Computed values

Q: What does DFT (r2SCAN) give for orthorhombic TiFe5 in Cmmm?
A: The elongation of the equilibrium shape is 1.01, the flatness of the equilibrium shape is 1.001, the share of the equilibrium shape on its main form of face is 27 %, the mean surface energy of the equilibrium shape is 2.41 J/m², the formation energy of a 5 nm particle is 0.149 eV per atom and the sphericity of the equilibrium shape is 0.97.